| Compound | Symmetry | Case | Method | Density of states within about 0.4 eV of the Fermi level [states/eV per atom] |
|---|---|---|---|---|
| Ge2Si2C | R3m, #160 | Ga replacing Si (Ga_Si) (site 1 of 4), with 8.33% gallium | DFT-r2SCAN | 0.139 |
| C15 ZrV2 | Fd-3m | neutral Zr-on-V antisite, 24-atom cell | DFT-r2SCAN | 1.716 |